Task: estimate the sX-LDA result for V2Sn2PtS10 [#164].
Answer: computed band gap 0.00 eV

Task: estimate the DFT-HSE06 result for WHg2MgN4 [#121].
Answer: computed band gap 1.14 eV

Q: What does DFT-HSE06 give for ZnGeO3 ilmenite?
A: The computed band gap is 4.42 eV.

Q: What does DFT-HSE06 give for TiNbNiSi3 [Amm2]?
A: The computed band gap is 0.00 eV.

Q: What does r²SCAN+D3(BJ) give for CsGeO6Cl [#149] (-1.6% uniaxial strain along [11-20])?
A: The computed band gap is 2.83 eV.

Task: estimate the DFT-PBEsol result for monoclinic ScOF (-1% biaxial strain in the (001) plane).
Answer: computed band gap 4.56 eV

Q: What does HISS give for PtCu5TaTi [#25] (-3.6% biaxial strain in the (001) plane, other dimensions held)?
A: The computed band gap is 0.00 eV.

Task: estimate the GW (G₀W₀@PBEsol) result for CuAu-ordered In0.5Ga0.5P [#115] (+2.4% biaxial strain in the (001) plane, other dimensions held).
Answer: computed band gap 1.27 eV
When unstrained In0.5Ga0.5P (alloy, F-43m) is measured, the band gap is 1.9 eV (298 K, direct, random alloy (disordered Ga/In)).